First-principles data

When the reaction [C4H9O3P]H* + RuO4 → [C4H9O3P]ORuO2(OH)* at a full inhibitor layer of butylphosphonic acid (bound by BuPO3H2 + OH* → PC4H10O3* + H2O; 0.7 per nm²) on methylated a-SiO2 slab modeling SiOCH, bearing 2.8 Si-CH3 groups and 1.4 OH groups per nm² (1.45 nm² periodic slab model) is calculated with r2SCAN+rVV10 (remark: one patch of a glass that a learned potential made; the slab may have a lower form), the H–O distance between the reacting atoms in the transition state is 1.19 Å, the C–O distance between the reacting atoms in the transition state is 2.51 Å and the C–H distance between the reacting atoms in the transition state is 1.39 Å. When the recoil ejection of F from the surface of initially clean Si(100)-p(2×2) (asymmetric dimers) with 3.4 F/nm² added (fluorine at the very top of the slab, attached through 1 F–Si bond, recoiling perpendicularly outward, 0 K, 1.18 nm² cell) is calculated with r2SCAN molecular dynamics (remark: this method missed its lab check on differences between elements' cohesive energies), the threshold energy for recoil ejection is 6.74 eV and the threshold recoil energy normalized to the frozen-atom removal energy is 1.17. When the gas-phase ion-pair formation e⁻ + SiHF2Br → SiF2Br⁺ + H⁻ + e⁻ is calculated with ωB97M-V//ωB97X-D3(BJ) (remark: not checked against measurements), the 0 K thermochemical threshold energy is 11.61 eV. We ran ωB97M-V//ωB97X-D3(BJ) on e + MoSCl → Cl + MoS+ + 2e (dissociative ionization, gas phase) (remark: not checked against measurements) and found that its 0 K thermochemical threshold energy is 11.79 eV. When perovskite SrTiO3 with 1 Mg for Ti and 2 La for Sr in 8 formula units (lowest arrangement found, stress-free, space group P1) is calculated with r2SCAN+rVV10 (remark: not checked against measurements), the ⟨Sr–X⟩ bond length is 2.729 Å, the minimum bond length around Sr is 2.529 Å, the effective number of nearest neighbors around Sr is 10.8, the largest Sr displacement magnitude u_max from ideal positions is 0.09 Å, the ⟨La–X⟩ bond length is 2.653 Å and the minimum bond length around La is 2.408 Å. When an In atom (with a share of the trapped electrons; neighbours O at 2.13, 2.25, 2.29 and 2.64 Å; nearest metal In at 2.85 Å; 1.93 Å from the defect) at an O vacancy holding one H (charge -1; as H on metal; the missing O was bonded to 2 In and 1 Ga; nearest metals In at 1.9 Å, Ga at 1.9 Å, In at 2.1 Å, Zn at 3.9 Å and Zn at 3.9 Å) in amorphous InGaZnO4 of low density (5.53 g/cm³) is calculated with LAK ΔSCF on r2SCAN geometries (remark: not checked against measurements; a learned potential made the glass; metals trap two of the electrons, and in HSE06 such forms are almost never as stable as charge +1; without the cell's charged background, about 0.2 eV higher per unit of positive charge), the In 3d BE shift vs. mean In BE of the defect-free film is -0.10 eV. When Lu-substituted wurtzite GaN (33.3% cation-site substitution) (fully relaxed, single Ga32Lu16N48 SQS) is calculated with LDA (remark: the same calculation in r2SCAN+rVV10 missed its lab check), the high-frequency dielectric constant perpendicular to the c axis is 6.24 and the εzz^∞ (z ∥ c) is 6.40. We ran r2SCAN-D4//ωB97X-D3(BJ) on the gas-phase dissociative electron attachment e⁻ + BMeBr → BBr + CH3⁻ (remark: not checked against measurements) and found that its 0 K thermochemical threshold energy is 3.18 eV. We ran r²SCAN on zinc-blende CdTe in F-43m and found that its isotropic on-site force constant of Cd is 4.5 eV/Å². When the gas-phase reaction Pb(NMe2)4 → Pb(NMe2)3 + NMe2 is calculated with ωB97M(2)//PBE0-D3(BJ) (remark: not checked against measurements), the bond dissociation enthalpy at 298 K is 112.6 kJ/mol. We ran rev-vdW-DF2//r2SCAN+rVV10 on the reaction AlH* + 2 F* → Al vacancy + AlHF2(g) at a top Al atom (originally bonded to 5 F) on (11-20) surface of α-AlF3 (in-plane supercell area: 1.39 nm2) (remark: not checked against measurements) and found that its E_des of the etch product is 3.41 eV. When Heusler CuAuZn2 in Fm-3m (r2SCAN structure) is calculated with r2SCAN + spin-orbit coupling + Boltzmann transport with a constant relaxation time (remark: the same calculation in r2SCAN missed its lab check on Hall coefficients for a constant mean free path; the lattice has imaginary phonons at 295 K in one or more functionals), the 295 K ordinary Hall coeff. (low field, − for electrons, + for holes) is 0.373 ×10⁻¹⁰ m³/C. When the initial uptake of SiH2I2 with no inhibitor on W(110) (bare) against a-Si3N4 terminated by NH2 at 4.3 per nm² and NH at 4.3 per nm² (partial pressure of the precursor: 10 Pa) is calculated with transition-state theory on rev-vdW-DF2//r2SCAN+rVV10 (no better than guessing on published processes) (remark: this method missed its lab check on sticking probabilities; first steps on ideal surfaces, not a film's selectivity; one patch of a glass that a learned potential made; the slab has a lower form; this approach missed its lab check on selectivity; uptake on W(110) may be too high), the log10 of the W(110)/Si3N4 uptake rate ratio at 250 °C is 2.2, the log10 of the W(110)/Si3N4 uptake rate ratio at 400 °C is 3.1 and the log10 of the W(110)/Si3N4 uptake rate ratio at 550 °C is 3.5. We ran r²SCAN on an In atom (bonded to 5 O; 2.43 Å from the defect) at an O vacancy holding one H (charge -1; as H on metal; the missing O was bonded to 3 In; nearest metals In at 1.9 Å, In at 2.0 Å, In at 2.4 Å, In at 2.7 Å and Zn at 4.0 Å) in amorphous In-Zn oxide (In:Zn = 5:1) (remark: not checked against measurements; a learned potential made the glass; the structure isn't a minimum in HSE06; it may ionize in a larger cell; metals trap two of the electrons, and in HSE06 such forms are almost never as stable as charge +1; without the cell's charged background, about 0.2 eV higher per unit of positive charge; with the core hole its sign may differ) and found that its initial-state chemical shift of the In 1s binding energy from its mean in the defect-free film is 0.35 eV and its defect-induced initial-state shift in the In 1s binding energy of the same atom is 0.08 eV. We ran r²SCAN on an O vacancy in amorphous Ga-Zn oxide (Ga:Zn = 1:5) (150-atom sample no. 6, Fermi level at the conduction band minimum, against ½O2) (remark: a learned potential made the glass; not checked against measurements; corrected for the glass's own relaxation) and found that its combined formation (lowest) and long-range migration energy, E_f + Eb, in the +2 charge state is 3.55 eV. We ran r2SCAN+rVV10 on Rh_3/(2×2)-O/Ru(0001) (θ_O = 0.25 ML, O at hcp sites) (remark: the slab's magnetism may be an artefact; this method missed its lab check; reactions weren't searched for, so a lower one may exist) and found that its energy of the configuration with broken surface bonds relative to the lowest-energy intact one is -0.62 eV.